DFT results

Compound, Symmetry, Theory, Shear modulus [GPa], Young's modulus [GPa]
Re2N (rhenium nitride), P6_3/mmc, LDA, 212, 550
intermetallic LiNi4Cu7, P4mm, r2SCAN, 64, 169
CaGaAlSe4 (calcium gallium aluminum selenide), Ama2, r²SCAN+rVV10, 23, 59
Nb3S2 (niobium sulfide), I4/mmm, r²SCAN+D4, 59, 140